DFT results

[DFT-LDA] GeNi3Si4 (R3, no. 146) (remark: doubtful: it includes the strain energy of another functional's geometry): formation energy = -0.07 eV/atom
[DFT (PBE)] ordered Mg0.25Zn0.75O (P3m1, no. 156), -3% [0001] uniaxial strain: average volume per atom = 12.3 Å3/atom
[DFT (PBE)] AlMn2Sb (P2_1, no. 4): distance from aluminum to the closest atom in its first coordination shell = 2.514 Å, maximum distance from Al to its first-shell neighbors = 3.142 Å
[PBEsol+D3] alpha-Ga2O3 (R-3c): calculated minimum vertical band gap = 2.937 eV; vs observed: smallest direct gap 5.32 eV (corundum)